DFT results

compound, symmetry, system, method, remark, top optical phonon [cm-1]
Mg2YSi2, P4/mmm, ε_biax = +0.8% in the (001) plane, HSE06, without LO-TO splitting, 482